r2SCAN predicts that In5Sn2 (C2/m) (+1.5% uniaxial strain along [100]) has a lattice constant a of 11.09 Å, a lattice constant b of 4.755 Å, a lattice constant c of 7.172 Å, a density of 7.171 g/cm³, a mean distance to the nearest neighbour of 3.271 Å and a shortest distance from Sn to its first shell of neighbours of 3.239 Å.

SevenNet-l3i5 (machine-learned potential) predicts that Zr2PtPdGa2 (P-6m2) (remark: without LO-TO splitting) has a highest zone-center phonon frequency of 208 cm-1.

BLYP predicts that Nb2MnIr2NiAl2 (P-4m2) (remark: doubtful: it includes the strain energy of another functional's geometry) has a formation energy of -0.5 eV/atom.

PET-OMat-S (machine-learned potential) predicts that Rb2Ag2HfTe4 (C2/m) (remark: without LO-TO splitting) has a highest zone-center phonon frequency of 136 cm-1.

RS-DDH gives ordered Mg0.25Zn0.75HfN2 (C2) a calculated band gap of 3.4 eV.

r2SCAN predicts that CsH3Cd2S2O10 (C2/m) (on the lattice of CsH3Cu2S2O10) has a bulk modulus of 38 GPa.

PET-OMat-S (machine-learned potential) gives SmZn2Ge2 (I4/mmm) (remark: doubtful: it relaxed to a cell whose proportions differ from the given one's by over 8%) a lowest optical phonon at the zone centre (negative if imaginary) of 65.50 cm⁻¹.

PET-OMat-S (machine-learned potential) gives HfFe4Zr (F-43m) (on the lattice of HfFe4Pd) a shear modulus (Hill average) of 69.53 GPa, a Young's modulus (Hill average) of 171.0 GPa, an elastic constant C11 of 186.8 GPa, an elastic constant C12 of 64.76 GPa, an elastic constant C44 of 75.88 GPa and a Poisson's ratio (Hill average) of 0.230.

MACE-MPA-0 (machine-learned potential) predicts that Ti4Nb4Ta4CoCu3 (P-43m) has a bulk modulus of 156 GPa.

HSE06+BSE gives C10H16N2O2 (P-1) (at 1 GPa) a binding energy of the lowest direct exciton of 1.447 eV, an energy of the lowest bright exciton of 2.759 eV and a refractive index at 589 nm with excitons of 1.833.

PBEsol+SOC predicts that corundum-type V2O3 (R-3c) has a density of states within about 0.2 eV of the Fermi level of 0.688 states/eV per atom, a largest spin moment on one atom of 1.152 μB and a largest orbital moment on one atom, in size of 0.020 μB. Experimentally, it has an ordered moment of 1.2 μB (for V).

mBEEF gives Rh2Pd3 (R-3m) (+1.6% uniaxial strain along [1-100], other dimensions held) a density of states within about 0.2 eV of the Fermi level of 1.569 states/eV per atom.